Simulation summary

Calculations on an O atom (bonded to 4 Ga; 3.14 Å from the defect) at an O vacancy holding one H (charge +1; as H on metal; the missing O was bonded to 3 Ga; nearest metals Ga at 1.9 Å, Ga at 2.2 Å, Ga at 2.3 Å, Ga at 3.3 Å and Ga at 3.7 Å) in amorphous Ga2O3 (a-Ga2O3) with DFT-r2SCAN (remark: such values missed their lab check; a learned potential made the glass) yield a C_Q(¹⁷O) of 2.31 MHz and an asymmetry ηQ of the quadrupole coupling tensor of 0.64.
Calculations on one impact of a neutral 25 eV H atom on fluorinated monoclinic HfO2(-111), with 18.3 F per nm² (incident along the normal, aimed at a point 0.1 Å from the highest Hf atom, on a line that passes 0.54 Å from F 1.8 Å above the top and 0.10 Å from Hf at the top, slab at 0 K, depths below the host's highest atom, negative above it) with r²SCAN molecular dynamics (remark: one trajectory, not a mean) yield a projectile's kinetic energy 0.1 fs into the simulation of 25.01 eV, a projectile's kinetic energy 1 fs into the simulation of 24.97 eV, a projectile's kinetic energy 2 fs into the simulation of 24.62 eV, a projectile's kinetic energy 2.9 fs into the simulation of 23.61 eV, a projectile's kinetic energy 3.9 fs into the simulation of 17.56 eV and a projectile's kinetic energy 4.9 fs into the simulation of 21.86 eV.
Calculations on the point defect Y_C in 4H-carborundum (P63mc) (4H, C(k) site, q = +2, 1 unpaired e⁻, off-center Y) with HSE06 (partly with r²SCAN force constants) + T-matrix (remark: not checked against measurements; the defect's scattering is probably a little low; a weak resonance can come from the cell's size; leaves out scattering by the defect's spin or reorientation; from a small supercell, whose images affect the defect strongly) yield a phonon-scattering resonance frequency f_res of 2.7 THz.
Calculations on the Cu–I pair (neutral atoms, isolated) (head-on impact, CM-frame energies, lowest electronic state obtained) with scalar-relativistic LDA (remark: not checked against measurements) yield an apsis of the collision at 1000 eV of 0.635 Å and an apsis of the collision at 3000 eV of 0.456 Å.